formula  symmetry  theory  Abbe number
α-LiAlO2  R-3m  r²SCAN with independent particles and HSE06's gap  88.7